Computed values

- amorphous oxide with a metal composition of In:Ga:Zn = 4:2:3, In atom (bonded to 5 O; 2.96 Å from the defect) at an O vacancy holding one H (charge +1; as H on metal; the missing O was bonded to 3 In; nearest metals In at 2.1 Å, In at 2.2 Å, In at 2.4 Å, In at 3.1 Å and In at 3.2 Å): HSE06 on r²SCAN geometries (remark: such values missed their lab check, which had only other elements; a learned potential made the glass; the sign means little, as η is near 1) QCC C_Q for In-115 -226 MHz
- amorphous SiO2 with 4.1×10¹⁴ OH/cm², bis(cyclopentadienyl)ruthenium adsorbed on a full inhibitor layer of butylphosphonic acid (bound by BuPO3H2 + OH* → PC4H10O3* + H2O; 3.4 per nm²), less one molecule per cell,, slab cell with a surface area of 1.45 nm²: ωB97M-V//r²SCAN+rVV10 (remark: not checked against measurements; one patch of a glass that a learned potential made; the slab has a lower form) energy of molecular adsorption, with negative values meaning bound -1.05 eV
- F/Al(100) with 0.8 F atoms nm⁻² adsorbed on the originally clean surface, removal of one surface atom as Al(g), A = 1.27 nm² per surface cell: RPBE//r²SCAN+rVV10 (remark: not checked against measurements; an upper bound) ΔE_removal at the most favorable site found, with any ligands drawn from the surface 3.39 eV
- L12 CuAu3: DFT (r2SCAN) (remark: not checked against measurements) fraction of the Fermi surface area on open sheets 56 %, fraction of the total Fermi surface area in closed hole pockets 44 %